{"formula": "CdTiN2", "sg": "R-3m, rhombohedral", "xc": "MACE-MPA-0 (machine-learned potential)", "formation energy [eV per atom]": -0.6}